Simulation summary

AgBi2PdO6 (R3); r2SCAN meta-GGA; 4d orbital population per Ag atom (occupied states): 9.7; band center ε_4d − EF of occupied Ag states: -2.65 eV; 6s orbital population per Bi atom (occupied states): 1.7; band center ε_6s − EF of occupied Bi states: -9.11 eV; 6p orbital population per Bi atom (occupied states): 1.3; band center ε_6p − EF of occupied Bi states: -4.47 eV
Na2Sb5O3(SCN)2F9 (P-1); r²SCAN+rVV10; 2p orbital population per O atom (occupied states): 5.0; occupied O 2p band center relative to the valence band maximum: -3.76 eV; 2p orbital population per N atom (occupied states): 3.8; occupied N 2p band center relative to the valence band maximum: -3.69 eV; 3p orbital population per S atom (occupied states): 4.2; occupied S 3p band center relative to the valence band maximum: -2.21 eV